First-principles data

hydrolytic cleavage of the silicon–oxygen bond of the SiO2 model compound Si(OSiH3)(OH)2-OSiH3 by H2O in an aqueous medium, associative path, 1 extra explicit water, pure water by ωB97M-V/C-PCM//B3LYP-D4 (remark: this method missed its lab check) -> Gibbs energy of the reactant complex relative to the separated reactants (25 °C) 13.5 kJ/mol, Gibbs energy of the first transition state relative to the separated reactants (Si-O forms and 2 H transfers, 25 °C) 113.0 kJ/mol, Gibbs energy of the intermediate relative to the separated reactants (adduct, 25 °C) 77.9 kJ/mol, Gibbs energy of the second transition state relative to the separated reactants (Si-O breaks, 25 °C) 77.4 kJ/mol, Gibbs energy of the product complex relative to the separated reactants (25 °C) 29.4 kJ/mol